First-principles data

monoclinic hafnium dioxide (space group P2_1/c, monoclinic), (Ba_{Hf} + F_{O}) complex, charge 0, spin 1/2, on the O site with 3 Hf at a mean 2.08 Å, about C1 symmetry, nucleus: Hf with 7 O at 1.98 to 2.36 Å, 2.27 Å from the atom with the most spin by HSE06 hybrid DFT (remark: this charge is never the stable one; the isotropic part lacks core polarization) => ¹⁷⁷Hf principal hyperfine coupling constant (smallest in magnitude) -19.7 MHz, hafnium-177 hyperfine interaction tensor eigenvalue with the middle absolute value -20.6 MHz, hafnium-177 hyperfine interaction tensor eigenvalue farthest from zero -22.0 MHz